Calculated properties

HSE06 predicts that the (001) surface of AlAg6 [C2/m] (thickness t = 18.8 Å) has a calculated band gap of 0.00 eV.
r2SCAN predicts that MnUO4 [Imma] has an onset of strong absorption (10 per μm) of 1.317 eV, a reflectance at 589 nm of 16.05 %, a refractive index at 589 nm of 2.131, an extinction coefficient at 589 nm of 0.593, a refractive index at 193 nm of 2.031 and an extinction coefficient at 193 nm of 1.109.